1. Ga3AlP2Sb2 (space group R3m), +2.4% uniaxial strain along [11-20]: PET-OMAD-S (machine-learned potential) (remark: without LO-TO splitting) highest phonon wavenumber at q = 0 (without LO–TO splitting) 413 1/cm
2. RbCaSbBr$_{6}$ (space group P312, No. 149): HISS+SOC (remark: without LO-TO splitting) highest phonon wavenumber at q = 0 (without LO–TO splitting) 213 1/cm
3. LiSi2P3 (space group Imm2), +0.75% shear strain between [001] and [100]: GGA-PBEsol softest optical mode frequency at q = 0 (negative if unstable) 69.07 1/cm
4. Mg2Cu3Zn3 (space group Amm2): GGA-PBEsol V/N 14 Å³/atom
5. orthorhombic CsZn2GaSe4 (space group I222, orthorhombic): DFT-LDA V/N 28 Å³/atom
6. Ba3SrGe2S8 (space group Pm): PET-OMat-S (machine-learned potential) V/N 28 Å³/atom
7. MgSi$_{2}$O$_{5}$ (space group Cmcm, No. 63): r2SCAN+rVV10 m$_{e}$* 0.44 mₑ
8. SrLaLiSSe2 (space group Cmcm): PET-OMat-S (machine-learned potential) formation energy -1.9 eV/atom